When an antiparallel bilayer of GaSe-type AlS on GaS sliding from AbbA BaaB to AbbA CbbC stacking (sites lettered from the bottom, anions in capitals, strained to a common lattice) is calculated with r2SCAN+rVV10 (remark: not checked against measurements), the sliding barrier out of AbbA BaaB stacking is 13.70 meV per unit cell, the sliding barrier per area (out of AbbA BaaB stacking) is 1.243 meV/Å² and the ΔE_slide from AbbA CbbC stacking is 9.95 meV per unit cell.